{"compound": "CaLa4Si3O13", "space_group": "P63", "method": "r²SCAN", "ωLO,max [1/cm]": 1002}
{"compound": "Sn(SeO3)2", "space_group": "P21/c", "system": "electrons", "method": "HSE06 with spin–orbit coupling", "Seebeck coefficient S at T = 600 K and doping concentration 1e+18 cm⁻³ [μV/K]": -646, "Seebeck coefficient S at T = 600 K and doping concentration 1e+19 cm⁻³ [μV/K]": -448, "Seebeck coefficient S at T = 600 K and doping concentration 1e+20 cm⁻³ [μV/K]": -255, "Seebeck coefficient S at T = 600 K and doping concentration 1e+21 cm⁻³ [μV/K]": -87}